Computed values

1. Al0.25Ga0.75N/GaN(0001) with the Al0.25Ga0.75N coherently strained to the substrate, Ga atom (bonded to 3 N at 1.93 to 1.94 Å; 2.0 Å from the defect's centre; 1.6 Å into the GaN from the interface at the N face (000-1) of GaN) at an N vacancy (charge +1; 0.9 Å into the GaN from the interface at the N face (000-1) of GaN) in a stack: PBEsol ΔSCF on HSE06 geometries (remark: atoms' shifts narrowly missed their lab check; one small model of the interface; the alloy is an ordered stand-in) core-level Ga 2p binding-energy shift (relative to the mean line inside the GaN without the defect) 0.44 eV, initial-state part of the Ga 2p shift (relative to the mean line inside the GaN without the defect) 0.83 eV, final-state (screening) part of the Ga 2p shift (relative to the mean line inside the GaN without the defect) -0.39 eV
2. amorphous oxide with a metal composition of In:Ga:Zn = 2:1:1, Ga atom (neighbours O at 1.83, 1.84, 1.89, 2.02 and 2.25 Å; nearest metal Zn at 2.96 Å), quenched sample no. 6, free of defects: HSE06 ΔSCF on r²SCAN geometries (remark: not checked against measurements; a learned potential made the glass) core-level Ga 2p binding-energy shift (relative to its element's mean in the defect-free film) -0.27 eV
3. amorphous oxide with a metal composition of In:Ga:Zn = 3:2:1, Ga atom (neighbours O at 1.77, 1.85, 1.87 and 1.89 Å; nearest metal Zn at 2.78 Å; 3.78 Å from the defect) at interstitial H (charge +1; as a hydroxyl; nearest metals In at 2.4 Å, In at 2.6 Å, Ga at 2.6 Å, Ga at 2.6 Å and Zn at 2.7 Å): HSE06 ΔSCF on r²SCAN geometries (remark: not checked against measurements; a learned potential made the glass; without the cell's charged background, about 0.2 eV higher per unit of positive charge) core-level Ga 2p binding-energy shift (relative to its element's mean in the defect-free film) 0.35 eV
4. InGaZnO4 in the amorphous phase, Ga atom (neighbours O at 1.91, 1.93, 1.96 and 2.17 Å; H at 1.67 Å; nearest metal Ga at 3.10 Å; 1.67 Å from the defect) at an O vacancy holding one H (charge +1; as H on metal; the missing O was bonded to 1 In, 1 Ga and 1 Zn; nearest metals Ga at 2.0 Å, In at 2.3 Å, Zn at 2.5 Å, Ga at 2.8 Å and Ga at 3.2 Å): r²SCAN ΔSCF (remark: not checked against measurements; a learned potential made the glass; without the cell's charged background, about 0.2 eV higher per unit of positive charge) core-level Ga 2p binding-energy shift (relative to its element's mean in the defect-free film) 0.52 eV
5. amorphous oxide with a metal composition of In:Ga:Zn = 1:2:1, Ga atom (neighbours O at 1.83, 1.85, 1.87 and 1.87 Å; nearest metal Zn at 2.87 Å; 2.39 Å from the defect) at interstitial H (charge +1; as a hydroxyl; nearest metals Ga at 2.4 Å, Zn at 2.7 Å, In at 2.7 Å, Ga at 2.8 Å and In at 3.0 Å): HSE06 ΔSCF on r²SCAN geometries (remark: not checked against measurements; a learned potential made the glass; without the cell's charged background, about 0.2 eV higher per unit of positive charge) core-level Ga 2p binding-energy shift (relative to its element's mean in the defect-free film) 0.86 eV
6. wurtzite gallium nitride [P63mc], arsenic–oxygen complex (As_N–O_N), charge +1, atom: Ga with 2 N at 1.91 Å, 1 O at 2.02 Å and 1 As at 2.25 Å, 2.0 Å from the defect: PBEsol ΔSCF on r²SCAN geometries (remark: such values missed their lab check, which had only other elements) core-level Ga 2p binding-energy shift (relative to the perfect crystal) 0.71 eV
7. amorphous SiO2 on amorphous InGaZnO4, Ga atom (bonded to 4 O at 1.83 to 1.90 Å; 2.4 Å from the defect's centre; 6.0 Å into the amorphous InGaZnO4 from the interface) at an O vacancy with added H (charge +3; 6.3 Å into the amorphous InGaZnO4 from the interface) in a stack: HSE06 ΔSCF (remark: atoms' shifts narrowly missed their lab check; one small model of the interface; includes a wider rearrangement of the stack; atoms move off their sites; the passivant doesn't stay bonded at the defect) core-level Ga 2p binding-energy shift (relative to the mean line inside the amorphous InGaZnO4 without the defect) 0.68 eV
8. (1-100) GaN capped with SiO2, Ga atom (bonded to 4 N at 1.94 to 1.96 Å; 6.3 Å into the GaN from the interface) in a stack: HSE06 ΔSCF (remark: atoms' shifts narrowly missed their lab check; one small model of the interface) core-level Ga 2p binding-energy shift (relative to the mean line inside the GaN) 0.00 eV
9. amorphous HfO2 film on amorphous InGaZn4O7, Ga atom (bonded to 4 O at 1.79 to 1.94 Å; 5.2 Å into the amorphous InGaZn4O7 from the interface) in a stack: HSE06 ΔSCF (remark: atoms' shifts narrowly missed their lab check; one small model of the interface) core-level Ga 2p binding-energy shift (relative to the mean line inside the amorphous InGaZn4O7) 0.18 eV
10. amorphous oxide with a metal composition of In:Ga:Zn = 1:3:2, Ga atom (neighbours O at 1.82, 1.86 and 1.93 Å; H at 1.55 Å; nearest metal Ga at 3.20 Å; 1.55 Å from the defect) at an O vacancy holding one H (charge -1; as H on metal; the missing O was bonded to 2 Ga and 1 Zn; nearest metals Zn at 1.2 Å, Ga at 1.8 Å, Ga at 2.2 Å, Zn at 3.1 Å and Zn at 3.6 Å): LAK ΔSCF on r²SCAN geometries (remark: not checked against measurements; a learned potential made the glass; metals trap two of the electrons, and in HSE06 such forms are almost never as stable as charge +1; includes a lasting rearrangement of the glass; without the cell's charged background, about 0.2 eV higher per unit of positive charge) core-level Ga 2p binding-energy shift (relative to its element's mean in the defect-free film) -0.39 eV
11. β-Ga2O3 [C2/m], Nb on Ga's site, charge +2, on the Ga site with 6 O at 1.94 to 2.07 Å, atom: Ga with 6 O at 1.91 to 2.16 Å, 3.1 Å from the defect: PBEsol ΔSCF on r²SCAN geometries (remark: such values missed their lab check, which had only other elements) core-level Ga 2p binding-energy shift (relative to the same site in the perfect crystal) 0.91 eV, core-level Ga 2p binding-energy shift (relative to the mean over Ga's sites in the perfect crystal) 0.85 eV
12. Al2O3/In0.5Ga0.5As(001) stack (cation-terminated substrate), Ga atom (bonded to 1 H at 1.57 Å, 1 O at 1.86 Å and 2 As at 2.48 to 2.59 Å; 0.5 Å into the In0.5Ga0.5As from the interface) in a stack: HSE06 ΔSCF (remark: atoms' shifts narrowly missed their lab check; one small model of the interface; the alloy is an ordered stand-in) core-level Ga 2p binding-energy shift (relative to the mean line inside the In0.5Ga0.5As) -0.42 eV
13. amorphous indium gallium oxide with an atomic In:Ga ratio of 2:1, Ga atom (neighbours O at 1.87, 1.89, 1.95 and 1.98 Å; H at 1.93 Å; nearest metal In at 3.03 Å; 1.93 Å from the defect) at an O vacancy holding one H (charge -1; as H on metal; the missing O was bonded to 3 In and 1 Ga; nearest metals In at 1.7 Å, Ga at 2.2 Å, In at 2.2 Å, Ga at 2.5 Å and Ga at 3.5 Å): HSE06 ΔSCF on r²SCAN geometries (remark: not checked against measurements; a learned potential made the glass; metals trap two of the electrons, and in HSE06 such forms are almost never as stable as charge +1; without the cell's charged background, about 0.2 eV higher per unit of positive charge) core-level Ga 2p binding-energy shift (relative to its element's mean in the defect-free film) 0.20 eV
14. amorphous oxide with a metal composition of In:Ga:Zn = 1:1:4, Ga atom (neighbours O at 1.85, 1.86 and 1.88 Å; H at 1.60 Å; nearest metal In at 2.97 Å; 1.6 Å from the defect) at an O vacancy holding one H (charge -1; as H on metal; the missing O was bonded to 1 In, 1 Ga and 1 Zn; nearest metals Ga at 2.0 Å, In at 2.1 Å, Zn at 2.4 Å, In at 3.2 Å and Zn at 3.5 Å): LAK ΔSCF on r²SCAN geometries (remark: not checked against measurements; a learned potential made the glass; it may ionize in a larger cell; metals trap two of the electrons, and in HSE06 such forms are almost never as stable as charge +1; without the cell's charged background, about 0.2 eV higher per unit of positive charge) core-level Ga 2p binding-energy shift (relative to its element's mean in the defect-free film) -0.26 eV
15. amorphous oxide with a metal composition of In:Ga:Zn = 1:3:6, Ga atom (neighbours O at 1.80, 1.81 and 1.87 Å; H at 1.65 Å; nearest metal Zn at 2.64 Å; 1.65 Å from the defect) at an O vacancy holding one H (charge +1; as H on metal; the missing O was bonded to 2 Ga and 2 Zn; nearest metals Ga at 1.9 Å, Zn at 2.1 Å, Zn at 2.5 Å, Ga at 3.0 Å and Zn at 3.1 Å): LAK ΔSCF on r²SCAN geometries (remark: not checked against measurements; a learned potential made the glass; without the cell's charged background, about 0.2 eV higher per unit of positive charge) core-level Ga 2p binding-energy shift (relative to its element's mean in the defect-free film) -0.20 eV
16. amorphous indium gallium oxide with an atomic In:Ga ratio of 1:1, Ga atom (neighbours O at 1.80, 1.86 and 1.89 Å; H at 1.63 Å; nearest metal Ga at 2.83 Å; 1.63 Å from the defect) at an O vacancy holding two H (charge 0; as two H on metals; the missing O was bonded to 1 In and 2 Ga; nearest metals Ga at 1.9 Å, Ga at 2.0 Å, In at 2.2 Å, In at 3.2 Å and Ga at 3.2 Å): HSE06 ΔSCF on r²SCAN geometries (remark: not checked against measurements; a learned potential made the glass) core-level Ga 2p binding-energy shift (relative to its element's mean in the defect-free film) -0.05 eV